Simulation summary

HSE06+BSE run on barium orthogermanate (Ama2, #40) finished: refractive index at 589 nm with excitons = 1.893 [measured: Ba2GeO4 (orthorhombic, Pnma): refractive index = 1.87 (at 589 nm, greatest principal value)]
PBEsol run on TaV2Ge6 (C222), (001) surface, 13.2 Å film finished: work function = 4.48 eV
PBEsol run on Y3RhPd2In2Sn (Cm, #8), neutral antisite Rh on the Pd sublattice (Rh_{Pd}), pure-element reservoirs, 27-atom supercell finished: defect formation energy = 0.25 eV
r2SCAN+D3(BJ) run on InGaSTe (P-3m1, #164), 2D form, 1 monolayer finished: energy of formation = -0.42 eV per atom
r²SCAN run on A15 Cr3Rh (Pm-3n, #223), Be-for-Cr substitution (Be_{Cr}), site fraction 1/24 (remark: doubtful) finished: lattice constant a = 4.745 Å, mean distance from the doped site to its 14 nearest neighbours = 2.741 Å, change in volume per atom = 10.18 %
r²SCAN run on Ru4BeSn7 (Cm, #8), closely spaced impurity pair finished: shortest distance between the two Be atoms = 3.031 Å
HSE06 run on YMnCrSi2 (I-4m2, #119), neutral antisite Y on the Cr sublattice (Y_{Cr}), supercell of 25 atoms finished: density of states within about 0.4 eV of the Fermi level = 0.289 states/eV per atom, spin polarisation near the Fermi level = 7.94 %, net spin moment of the cell = 5.24 μB, largest spin moment on one atom = 3.890 μB
SCAN+rVV10 run on Y2Pt2In (P4/mbm, #127) (remark: doubtful: it includes the strain energy of another functional's geometry) finished: energy of formation = -1.30 eV per atom
SevenNet-0 (machine-learned potential) run on Sr4Cu4Sc3AlN4 (I4mm, #107) finished: bulk modulus = 62 GPa
r²SCAN run on NiAs-type scandium monotelluride, Cd-for-Sc substitution (Cd_{Sc}), site fraction 1/24 finished: lattice constant a = 4.202 Å, lattice constant c = 6.793 Å, mean distance from the doped site to its 6 nearest neighbours = 3.051 Å, change in volume per atom = 1.033 %
HSE06 run on V3W3N4 (P4mm, #99) finished: density of states within about 0.4 eV of the Fermi level = 0.355 states/eV per atom
r²SCAN run on VPt2Pd6 (Fmmm), (100) surface, 5.8 Å film finished: density of states within about 0.2 eV of the Fermi level = 0.962 states/eV per atom